Simulation summary

Q: What does DFT-PBEsol give for TiAl in P-6m2 (+1.6% biaxial strain in the (11-20) plane) (remark: without LO-TO splitting)?
A: The highest zone-center phonon frequency is 325 cm⁻¹.